At the RPBE//rev-vdW-DF2 level, SiHCH3 on the (111) surface of nickel (remark: the same calculation in rev-vdW-DF2 missed its lab check) shows a formation energy w.r.t. CH4(g) + SiH4(g) + H2(g) of -0.63 eV.

At the optB88-vdW//rev-vdW-DF2 level, CH2CHCH2/CoSi2(110) with mixed Co/Si termination (remark: the same calculation in rev-vdW-DF2 missed its lab check) shows a formation energy referenced to gas-phase CH4 and H2 of 2.17 eV.

At the optB88-vdW//rev-vdW-DF2 level, C2 adsorbed on Ru(0001) already carrying 7.9 CO adsorbates per square nanometre (in-plane cell area 1.02 nm²) (remark: the same calculation in rev-vdW-DF2 missed its lab check on clean surfaces) shows a formation energy referenced to gas-phase CH4 and H2 of 3.63 eV and a change in adsorption energy relative to the clean surface (positive = weaker binding) of 0.59 eV.

According to HISS, a single N-for-O substitution in an amorphous oxide with cation composition In:Ga:Zn = 1:1:4 (O site, host d(O–Zn) = 1.91, 1.95, 1.96 Å and d(O–In) = 2.18 Å, E_F = E_CBM, μ = ½E(N2) and ½E(O2)) (remark: a learned potential made the glass; not checked against measurements, and a related check on crystals missed; one site in one model) has an E_f (q = +1) of 6.83 eV and an E_f (q = -1) of 4.22 eV.

At the RPBE//rev-vdW-DF2 level, Ta(C2H4)I4/Al3Ta(110) (Al-terminated) (remark: the same calculation in rev-vdW-DF2 missed its lab check) shows a formation energy ΔE_f with respect to solid tantalum and gaseous CH4, HI and H2 of -0.88 eV.

According to rev-vdW-DF2, SiC on the (110) surface of molybdenum (remark: this method missed its lab check) has a formation energy w.r.t. CH4(g) + SiH4(g) + H2(g) of 0.06 eV.

At the rev-vdW-DF2 level, SiHCl2(ads) on Si-terminated t-MoSi2(112) with preadsorbed Si (16.9 nm⁻²) (in-plane cell area 1.24 nm²) (remark: this method missed its lab check on clean surfaces; the surface itself rearranges; the layer rearranges into a lower form than its reference; the layer has a lower arrangement that the search missed) shows a formation energy w.r.t. HCl(g) + SiH4(g) + H2(g) of -2.61 eV.

According to r2SCAN+rVV10//rev-vdW-DF2, CH2CCH adsorbed on Ir(111) (remark: the same calculation in rev-vdW-DF2 missed its lab check) has a formation energy referenced to gas-phase CH4 and H2 of 2.59 eV.

At the HSE06 level, an O vacancy holding one H in amorphous In-Zn oxide (In:Zn = 1:5) (mean over sites, Fermi level at the conduction band minimum, against ½O2 and ½H2) (remark: a learned potential made the glass; not checked against measurements) shows an E_f (q = +1) of 2.80 eV.

According to HSE06, amorphous indium gallium oxide (3:1 In:Ga) with one O replaced by Cl (relative to half a molecule each of Cl2 and O2, electron chemical potential at the CBM, O site with original nearest neighbours Ga at 1.89, 1.98 Å and In at 2.15, 2.45 Å) (remark: a learned potential made the glass; not checked against measurements; one site in one model; the ion has left its site, so it's more like an interstitial near a neutral vacancy; includes a lasting rearrangement of the glass) has an E_f (q = -1) of 5.31 eV.

According to HSE06, an O vacancy near the interface of amorphous Hf0.5Zr0.5O2 on amorphous SiO2 (5.6 Å into the amorphous Hf0.5Zr0.5O2 from interface 1, at a site bonded to 3 Zr, Fermi level at the VBM of amorphous Hf0.5Zr0.5O2, against O2 molecules) (remark: one site in one model; not converged with the cell's size; not checked against measurements) has an E_f (q = -1) of 10.65 eV.

At the HSE06 level, one added water molecule (whole or as two hydroxyls) in amorphous Ga-Zn oxide (Ga:Zn = 1:5) (at a site beside a void where it rests at charge 0 as two hydroxyls, with O bonded to Ga at 1.83 Å, Zn at 1.89 Å, and O bonded to Zn at 1.97 Å, Zn at 2.07 Å, Fermi level at the conduction band minimum, against water vapour) (remark: a learned potential made the glass; not checked against measurements, and a related check on crystals missed; without dispersion; one site in one model; includes a lasting rearrangement of the glass) shows an E_f (q = 0) of -0.73 eV.

At the r2SCAN+rVV10//rev-vdW-DF2 level, the cyclo-C(CF3)CHC(CF3)OSiO adsorption structure on Cu(111) (remark: the same calculation in rev-vdW-DF2 missed its lab check) shows a ΔE_form against gas-phase HF, CH4, H2O, SiH4 and H2 of 8.85 eV.

At the HSE06 (relaxed in HSE06) level, a single F-for-O substitution in amorphous-phase Ga2O3 (in place of an O atom that had three Ga neighbors at 1.83, 1.90 and 1.93 Å, Fermi level at the bottom of the conduction band, with 1/2 F2 and 1/2 O2 as references) (remark: a learned potential made the glass; not checked against measurements; one site in one model) shows an E_f (q = +1) of 0.67 eV.

According to HSE06 (relaxed in HSE06), a single F-for-O substitution in an amorphous oxide with cation composition In:Ga:Zn = 3:1:1 (nearest neighbors of the original O atom: Ga (1.86 Å), Zn (2.06 Å), In (2.34 Å), In (2.48 Å), E_F = E_C, vs. ½F2 and ½O2) (remark: a learned potential made the glass; not checked against measurements; one site in one model) has an E_f (q = +1) of -1.65 eV and an E_f (q = -1) of 0.65 eV.

At the HSE06 level, interstitial H in amorphous InGaZnO4 of low density (5.24 g/cm³) (mean over 7 sites with 2 Zn around the site, Fermi level at the conduction band minimum, against ½H2) (remark: a learned potential made the glass; not checked against measurements) shows a defect formation energy for q = -1, with only the hydride counted at q = -1 of 0.68 eV.

At the RPBE//rev-vdW-DF2 level, Al(CH3) on the Al-precovered (13.8 atoms nm⁻²), Al/Sc-terminated Al3Sc(111) surface (in-plane cell area 1.16 nm²) (remark: the same calculation in rev-vdW-DF2 missed its lab check on clean surfaces) shows a formation energy relative to Al(s), CH4(g) and H2(g) of 0.58 eV and a change in adsorption energy relative to the clean surface (positive = weaker binding) of 0.29 eV.

According to HSE06, self-trapped holes (a peroxide at charge +2) in amorphous In-Ga-Zn oxide (In:Ga:Zn = 5:1:6) (on atoms within a few Å of an O site at the top of the valence band, originally bonded to Zn at 1.96 Å, Zn at 1.98 Å, Zn at 2.00 Å, In at 2.15 Å, Fermi level at the conduction band minimum, against the perfect film) (remark: a learned potential made the glass; not checked against measurements, and a related check on crystals missed; a single hole may be bound too weakly; one site in one model; includes a lasting rearrangement of the glass; a lower form of another sort isn't counted) has an E_f (q = +1) of 2.03 eV.

According to r2SCAN+rVV10//rev-vdW-DF2, CCC adsorbed on Si-terminated IrSi(011) (axes b < a < c) (remark: the same calculation in rev-vdW-DF2 missed its lab check) has a formation energy referenced to gas-phase CH4 and H2 of 6.83 eV.

At the HSE06 level, interstitial O in amorphous In-Ga-Zn oxide (In:Ga:Zn = 10:1:1) (mean over sites, Fermi level at the conduction band minimum, against ½O2) (remark: a learned potential made the glass; not checked against measurements, and a related check on crystals missed) shows an E_f (q = 0) of 0.92 eV and an E_f (q = -2) of -0.22 eV.

At the RPBE//rev-vdW-DF2 level, (CH3)3CNH/HfN(100) with mixed Hf/N termination (remark: the same calculation in rev-vdW-DF2 missed its lab check; the program warned about an electronic state) shows a formation energy w.r.t. CH4(g) + NH3(g) + H2(g) of 2.79 eV.

At the r²SCAN level, interstitial O in amorphous In-Ga-Zn oxide (In:Ga:Zn = 4:2:3) (at a site where it rests at charge 0 as a peroxide ion, with O bonded to Zn at 1.91 Å, In at 2.18 Å, and O bonded to In at 2.22 Å, In at 2.28 Å, In at 2.31 Å, Fermi level at the conduction band minimum, against ½O2) (remark: a learned potential made the glass; not checked against measurements, and a related check on crystals missed; one site in one model) shows an E_f (q = 0) of 0.85 eV and an E_f (q = -2) of -0.97 eV.

At the r2SCAN+rVV10//rev-vdW-DF2 level, SiF adsorbed on Co/Si-terminated CoSi(100) (remark: the same calculation in rev-vdW-DF2 missed its lab check; the slab's lower magnetic state isn't used) shows a formation energy w.r.t. HF(g) + SiH4(g) + H2(g) of -1.69 eV.

At the HSE06 level, a single N-for-O substitution in an amorphous oxide with cation composition In:Ga:Zn = 1:4:1 (in place of an O atom that was bonded to Ga at 1.81 and 1.87 Å and Zn at 1.94 Å, Fermi level at the bottom of the conduction band, with 1/2 N2 and 1/2 O2 as references) (remark: a learned potential made the glass; not checked against measurements, and a related check on crystals missed; a single hole may be bound too weakly; one site in one model) shows an E_f (q = 0) of 4.71 eV.

At the r2SCAN+rVV10//rev-vdW-DF2 level, cyclo[CH2CH2CHCHCH2CHCHCH] adsorbed on Al-terminated θ-CuAl2(001) (remark: the same calculation in rev-vdW-DF2 missed its lab check) shows a formation energy referenced to gas-phase CH4 and H2 of 8.17 eV.

According to RPBE//rev-vdW-DF2, NH adsorbed on Rh(111) precovered with 4.0 C per nm² (1.01 nm² cell) (remark: the same calculation in rev-vdW-DF2 missed its lab check on clean surfaces; the layer rearranges into a higher form than its reference, and a lower one may exist) has a formation energy referenced to gas-phase NH3 and H2 of 0.56 eV and a change in adsorption energy relative to the clean surface (positive = weaker binding) of 0.30 eV.

At the RPBE//rev-vdW-DF2 level, CH3C(CH)O/CoAl(110) with mixed Al/Co termination (remark: the same calculation in rev-vdW-DF2 missed its lab check) shows a formation energy w.r.t. CH4(g) + H2O(g) + H2(g) of 3.52 eV.

According to HSE06, a single N-for-O substitution in an amorphous oxide with cation composition In:Ga:Zn = 2:3:1 (oxygen position formerly bound to gallium at 1.88 and 2.02 Å, zinc at 2.12 Å and indium at 2.22 Å, Fermi level at the bottom of the conduction band, relative to half a molecule each of N2 and O2) (remark: a learned potential made the glass; not checked against measurements, and a related check on crystals missed; a single hole may be bound too weakly; one site in one model) has an E_f (q = 0) of 4.84 eV.

At the r²SCAN level, a neutral C vacancy (V_C) in hafnium monocarbide (Fm-3m) (remark: not checked against measurements) shows a formation energy relative to diamond of 1.44 eV.

According to RPBE//rev-vdW-DF2, CH3NCH on Ni-terminated δ-Ni2Si(100), axes b < a < c (remark: the same calculation in rev-vdW-DF2 missed its lab check) has a formation energy w.r.t. CH4(g) + NH3(g) + H2(g) of 2.80 eV.

At the r2SCAN+rVV10//rev-vdW-DF2 level, Ru/Si-terminated CsCl-structured RuSi(110) with adsorbed cyclo[CCHCHCHCH] (remark: the same calculation in rev-vdW-DF2 missed its lab check) shows a formation energy referenced to gas-phase CH4 and H2 of 6.42 eV.

At the HSE06 (relaxed in HSE06) level, an interstitial N2 molecule in 2:1:1 amorphous In-Ga-Zn oxide (ratio In:Ga:Zn) (void-adjacent site where it sits as molecular N2 in charge state 0, one N bonded to In at 2.43 Å and the other to no metal, E_F at the CBM, relative to N2 gas) (remark: a learned potential made the glass; not checked against measurements; without dispersion; one site in one model) shows an E_f (q = 0) of 2.14 eV.